crystal	system	theory	remark	result
hexagonal MoSi2(10-11), Si-terminated, with one top-plane Si replaced by Mg	-	BEEF-vdW on rescaled rev-vdW-DF2 geometries	the same calculation in rev-vdW-DF2 missed its lab check on pure metals	substitution energy of Mg for Si relative to bulk Mg and bulk Si 0.21 eV; E_segr from a like site at 4.5 Å depth to this site (negative if exothermic) -1.16 eV
substitutional Nb on the Ti site 1.0 Å below the Si-terminated C49-TiSi2(021) surface	axes a < c < b	RPBE on rescaled rev-vdW-DF2 geometries	the same calculation in rev-vdW-DF2 missed its lab check on pure metals; the real surface would probably be partly covered by its own adatoms	substitution energy of Nb for Ti relative to bulk Nb and bulk Ti 0.18 eV; E_segr from a like site at 4.5 Å depth to this site (negative if exothermic) -0.05 eV